First-principles data

TPSS gives Co2RhIr in #8 a magnetic moment of 0.71 μB per atom.
WC predicts that Ni5Fe2Cu3 in #123 has a magnetic moment of 0.81 μB per atom.
PBE predicts that Ta6NbMn6C8 in P6/m has a magnetic moment of 0.29 μB per atom.
r2SCAN predicts that LiCuFeF6 in P42nm has a magnetic moment of 0.44 μB per atom.
LDA gives a sheet of CoO2 (+3.2% uniaxial strain in its plane, at right angles to a shortest lattice vector) (remark: doubtful: the smearing may have much effect on the result) a magnetic moment of 0.31 μB per atom.
LDA predicts that MnFeGe2 in P21 (+1.6% uniaxial strain along [100], other dimensions held) has a magnetic moment of 0.75 μB per atom.
vdW-DF2 gives VHfSSe3 in #156 a magnetic moment of 0.18 μB per atom.
revPBE predicts that AuCrS2 in R3m has a magnetic moment of 0.75 μB per atom.
PBEsol predicts that Fe2SbTe in #187 ([0001] axis strained uniaxially by -1.6%) has a magnetic moment of 0.59 μB per atom.
PBE predicts that MnAg7As4 in #111 has a magnetic moment of 0.25 μB per atom.
LDA gives PbMnI4 in R-3m (+1% biaxial strain in the (0001) plane) a magnetic moment of 0.83 μB per atom.
RPBE gives Ni in Fm-3m a magnetic moment of 0.64 μB per atom. As measured, it has a saturation moment per atom of 0.6 μB (bulk value).
PBE+U gives VCoNaF6 in #150 a magnetic moment of 0.11 μB per atom.
PBE gives Ti2NiCoO6 in #146 a magnetic moment of 0.50 μB per atom.
r2SCAN predicts that TiVHfO6 in #156 (external pressure of 15 GPa) has a magnetic moment of 0.11 μB per atom.
PBE gives Ni2PtFe in #156 a magnetic moment of 1.12 μB per atom.
WC predicts that Cu2NiRu in #123 has a magnetic moment of 0.40 μB per atom.
PBE gives Ru3MnSi3 in #62 a magnetic moment of 0.25 μB per atom.
PBE predicts that FeCo3 in #12 has a magnetic moment of 1.88 μB per atom.
PBEsol gives BiMnO3 in P4mm (at 6 GPa) a magnetic moment of 0.72 μB per atom. When BiMnO3 (perovskite) at ambient pressure is measured, the saturation moment per atom is 0.72 μB.
LDA gives MnCoNi6 in R-3m (at 16 GPa) a magnetic moment of 0.83 μB per atom.
PBEsol predicts that NbFeO2Se2 in #10 (ferromagnetic order) has a magnetic moment of 0.55 μB per atom.
WC gives RuTiBa2O6 in #123 (ε_biax = -1.5% in the (001) plane, all other strains zero) (remark: doubtful) a magnetic moment of 0.00 μB per atom.
r2SCAN gives V3Te2Se in #187 a magnetic moment of 1.37 μB per atom.